First-principles data

Task: estimate the PBE0-D3(BJ) on r2SCAN+rVV10 geometries result for the reaction Al-N + NH3 → Al-NH2 + H-N of one molecule with one Al-N bond in Al3O3N (amorphous) (at a 1.92 Å scissile bond chosen as representative, where the attacked aluminum has 2 O and 2 N ligands and the leaving nitrogen binds 4 Al, its other bonds at 100°, 101° and 113° to this one) (remark: a learned potential made the glass).
Answer: theoretical gap of the cell at Γ (before the molecule comes) 5.47 eV, theoretical gap of the cell at Γ (with the molecule beside it, before it reacts) 5.67 eV, theoretical gap of the cell at Γ (at the transition state) 5.63 eV and theoretical gap of the cell at Γ (in the product) 5.48 eV

Q: What does r2SCAN+rVV10 give for the reaction Al-O + HCl → Al-Cl + H-O of one molecule with one Al-O bond in amorphous HfAl2O5 (at one 1.99 Å bond picked for a low transition state, with the attacked Al bonded to 5 O, and the leaving O to 2 Al and 1 Hf at angles of 86° and 130° to the bond) (remark: a learned potential made the glass)?
A: The theoretical gap of the cell at Γ (before the molecule comes) is 4.47 eV.

Task: estimate the PBE0-D3(BJ) on r2SCAN+rVV10 geometries result for the reaction Si-N + H2S → Si-SH + H-N of one molecule with one Si-N bond in amorphous SiOCN with 11% H (modelled as Si40O40N18C10H14) (at one 1.72 Å bond picked for a low transition state, with the attacked Si bonded to 1 O and 3 N, and the leaving N to 1 H and 2 Si at angles of 116° and 116° to the bond) (remark: the glass is a bond-switching model; the attacked bond doesn't fully break).
Answer: theoretical gap of the cell at Γ (at the transition state) 4.99 eV and theoretical gap of the cell at Γ (in the product) 5.59 eV

Task: estimate the PBE0-D3(BJ) on r2SCAN+rVV10 geometries result for the reaction La-O + CH3OH → La-OCH3 + H-O of one molecule with one La-O bond in amorphous LaAlO3 (at one 2.64 Å bond picked as typical, with the attacked La bonded to 7 O, and the leaving O to 2 Al and 1 La at angles of 92° and 113° to the bond) (remark: a learned potential made the glass; the attacked bond doesn't fully break).
Answer: theoretical gap of the cell at Γ (at the transition state) 5.92 eV and theoretical gap of the cell at Γ (in the product) 5.89 eV

Q: What does PBE0-D3(BJ) on r2SCAN+rVV10 geometries give for the reaction Si-O + CH3OH → Si-OCH3 + H-O of one molecule with one Si-O bond in amorphous Zn2SiO4 (at one 1.58 Å bond picked for a low transition state, with the attacked Si bonded to 4 O, and the leaving O to 1 Si and 1 Zn at an angle of 136° to the bond) (remark: a learned potential made the glass)?
A: The theoretical gap of the cell at Γ (before the molecule comes) is 4.79 eV and the theoretical gap of the cell at Γ (with the molecule beside it, before it reacts) is 4.98 eV.

Task: estimate the PBE0-D3(BJ) on r2SCAN+rVV10 geometries result for the reaction In-O + HF → In-F + H-O of one molecule with one In-O bond in InGaZnO4 (amorphous) (one typical site: 2.13 Å bond, attacked In with 6 O neighbors, leaving O with 1 Ga and 2 In neighbors, angles to the bond 98° and 136°) (remark: a learned potential made the glass).
Answer: theoretical gap of the cell at Γ (before the molecule comes) 3.24 eV

Q: What does PBE0-D3(BJ) on r2SCAN+rVV10 geometries give for the reaction Ca-O + H2 → Ca-H + H-O of one molecule with one Ca-O bond in amorphous CaMgSi2O6 (at one 2.31 Å bond picked for a low transition state, with the attacked Ca bonded to 6 O, and the leaving O to 1 Si and 2 Ca at angles of 108° and 132° to the bond) (remark: a learned potential made the glass)?
A: The theoretical gap of the cell at Γ (before the molecule comes) is 6.39 eV and the theoretical gap of the cell at Γ (with the molecule beside it, before it reacts) is 6.47 eV.

Task: estimate the r2SCAN+rVV10 result for the reaction Si-N + HBr → Si-Br + H-N of one molecule with one Si-N bond in Hf2Si2O5N2 (amorphous) (for a single 1.69 Å bond selected for its low transition-state energy, attacked Si coordinated by 3 O and 1 N, leaving N by 1 Si and 3 Hf at 95°, 97° and 138° to that bond) (remark: a learned potential made the glass; the molecule splits at another bond first; the attacked bond doesn't fully break).
Answer: theoretical gap of the cell at Γ (in the product) 3.27 eV